{"formula": "added nitrogen atom in amorphous TaC", "case": "in one cell, at the highest saddle of the easiest endless path, with nearby atoms Ta 1.91, Ta 1.98, Ta 2.00 Å away", "xc": "r²SCAN", "remark": "a learned potential made the glass", "N imaginary frequency, lowest of 3 modes, frozen-host approximation [cm⁻¹]": 159, "ν2 of N (fixed host, ν1 ≤ ν2 ≤ ν3) [cm⁻¹]": 669, "N vib. freq. (highest of 3, fixed host) [cm⁻¹]": 798}